Simulation summary

| compound | case | theory | remark | fragmentation energy at 0 K [eV] |
|---|---|---|---|---|
| bond cleavage in gaseous BHCl2⁻ yielding BHCl⁻ and a neutral Cl atom | - | ωB97M-V//ωB97X-D3(BJ) | not checked against measurements | 4.71 |
| gas-phase dissociation Ge(OH)(OiPr)⁺ → Ge(OiPr) + OH⁺ | - | ωB97M-V//ωB97X-D3(BJ) | not checked against measurements | 8.34 |
| gas-phase dissociation SiCl3(NEt2)⁺ → SiCl3⁺ + NEt2 | - | ωB97M-V//ωB97X-D3(BJ) | not checked against measurements | 3.60 |
| gas-phase dissociation SiF4(py)⁻ → SiF3(py)⁻ (as loosely held pieces) + F | py: pyridine | ωB97M-V//ωB97X-D3(BJ) | not checked against measurements | 5.44 |
| gas-phase dissociation SiH2(NEtMe)⁺ → SiH(NEtMe) + H⁺ | - | ωB97M-V//ωB97X-D3(BJ) | not checked against measurements | 9.37 |
| the gas-phase dissociation 1,3-C4F6⁺ → CF2CFCFCF + F⁺ | parent molecule: hexafluoro-1,3-butadiene | ωB97M-V//ωB97X-D3(BJ) | not checked against measurements | 14.03 |
| gas-phase dissociation Sn(iPr)(NMe2)2⁻ → Sn(iPr)(NMe2)⁻ + NMe2 | - | ωB97M-V//ωB97X-D3(BJ) | not checked against measurements | 2.56 |
| gas-phase dissociation AlCl(NEtMe)⁺ (rearranged) → AlCl⁺ + NEtMe | - | ωB97M-V//ωB97X-D3(BJ) | not checked against measurements | 4.49 |
| gas-phase dissociation Fe(OH)(Me-amd)⁺ → Fe(OH) + Me-amd⁺ (rearranged) | Me-amd: N,N'-dimethylacetamidinato | ωB97M-V//ωB97X-D3(BJ) | not checked against measurements; a ground state's spin is unsure | 5.12 |
| gas-phase reaction AsO(OH)⁻ → AsO + OH⁻ | - | ωB97M-V//ωB97X-D3(BJ) | not checked against measurements | 3.13 |
| gas-phase dissociation SiF2(NHMe)⁻ → SiF2 + NHMe⁻ | - | ωB97M-V//ωB97X-D3(BJ) | not checked against measurements | 3.54 |
| gas-phase dissociation SiH2(NMe2)⁻ → SiH(NMe2) + H⁻ | - | ωB97M-V//ωB97X-D3(BJ) | not checked against measurements | 2.44 |
| gas-phase dissociation Mn(EtCp)2⁺ → Mn(EtCp)⁺ + EtCp | - | ωB97M-V//ωB97X-D3(BJ) | not checked against measurements; far from the other functionals | 3.54 |
| gas-phase bond cleavage in TiClBr3⁻ yielding TiBr3 + Cl⁻ | - | ωB97M-V//ωB97X-D3(BJ) | not checked against measurements; unsure, as CCSD(T) disagrees | 3.26 |
| gas-phase dissociation InMe2(nBu)⁺ → InMe2 + nBu⁺ (rearranged) | - | ωB97M-V//ωB97X-D3(BJ) | not checked against measurements | 2.03 |
| V + O⁻ dissociation channel of gas-phase VO⁻ | - | ωB97M-V//ωB97X-D3(BJ) | not checked against measurements; unsure, as CCSD(T) disagrees; a ground state's spin is unsure | 5.72 |